First-principles data

compound & system & theory & remark & result \\
\hline
amorphous HfO$_{2}$ surface bearing 6.7 OH groups per nm² & reaction O-[C8H11O2Si]* + HfCp(NMe2)3 → O-Hf(C5H5)(NMe2)2* + [C8H11O2Si]NMe2* (HfCp(NMe2)3 = (cyclopentadienyl)tris(dimethylamido)hafnium) at a full inhibitor layer of trimethoxy(phenyl)silane (bound by SiPh(OMe)3 + H* → SiC8H11O2* + CH4O; 2.5 per nm²), less one molecule per cell,, 1.19 nm² cell & r2SCAN+rVV10 & not checked against measurements; a spectator ligand has slipped on or left its metal; one patch of a glass that a learned potential made; other bonds change too; the reference layer relaxed to a lower form & reaction energy from the separated reactants to the adsorbed products 0.73 eV \\
TiN(111), with a full layer of O in the places of the next N, and H on one O in three, carrying the product of O-H* + RuCpEt(CO)2 → O-RuEt(CO)2* + CpH & reaction RuEt(CO)2* + H2 → RuH(CO)2* + C2H6, 0.93 nm² cell & optB88-vdW//r2SCAN+rVV10 & not checked against measurements; the precursor's own reaction is doubtful & reaction energy from the separated reactants to the adsorbed products 0.88 eV; reaction energy including product desorption, relative to the separated reactants 1.26 eV; by-product desorption energy 0.38 eV \\
amorphous SiO$_{2}$ surface bearing 4.1 OH groups per nm² & reaction O-H* + MoO2Cl2 → O-MoO2Cl* + HCl at a full inhibitor layer of octylphosphonic acid (bound by OctPO3H2 + OH* → PC8H18O3* + H2O; 4.1 per nm²), less one molecule per cell,, 1.45 nm² cell & rev-vdW-DF2//r2SCAN+rVV10 & not checked against measurements; one patch of a glass that a learned potential made; the reference layer relaxed to a lower form; the slab has a lower form & reaction energy from the separated reactants to the adsorbed products -0.16 eV \\
bare W(110) slab & reaction C4H11O3Si* + H2O → Si(nBu)(OH)3 + OH* at a full inhibitor layer of butyltrihydroxysilane (bound by Si(nBu)(OH)3 → SiC4H11O3* + ½ H2; 5.4 per nm²), 1.48 nm² cell & RPBE//r2SCAN+rVV10 & r2SCAN+rVV10 missed its lab check on layers' densities and losses; other bonds change too & reaction energy including product desorption, relative to the separated reactants -0.72 eV \\